First-principles data

the second transition state in the aqueous cleavage of the Si-N bond of Si(NH2)F2-N(SiH3)2 (a cluster model of silicon nitride) by two HF, 3 further explicit waters, etchant at 1 mol/L, its parts already together, associative path; at this point: Si-F forms and H transfer; ωB97M-V/SMD//B3LYP-D4; Wiberg bond order between the central Si and the leaving N 0.71; net atomic charge of the silicon centre from intrinsic atomic orbitals 1.94 e; partial charge on the leaving nitrogen from intrinsic atomic orbital analysis -1.34 e; Si-F Wiberg bond order (forming bond) 0.08